Within r²SCAN+rVV10, PbInSeI in R3m is found to have an occupation n_6s per Pb atom of 2.0, an occupied Pb 6s band center relative to the valence band maximum of -8.15 eV, an occupation n_6p per Pb atom of 1.6, an occupation n_5s per In atom of 1.9, an occupied In 5s band center relative to the valence band maximum of -3.80 eV and an occupation n_5p per In atom of 1.0. monoclinic Al3Au7La2 in #10 was studied in r2SCAN, where its interband contribution to ε_2 at 3 eV equals 9.0 and its interband contribution to ε_2 at 5 eV equals 7.2.